Calculated properties

Within HSE06 on r²SCAN+rVV10 geometries, a Pca2_1 HfO2 (111) slab in vacuum (3 cation layers) (P ∥ c, 4 × (O → 2 F) per face, 45 Å² cell) (remark: not checked against measurements) is found to have an energy of the crystal that it was cut from relative to the bulk monoclinic (P21/c) phase of 72.4 meV per cation.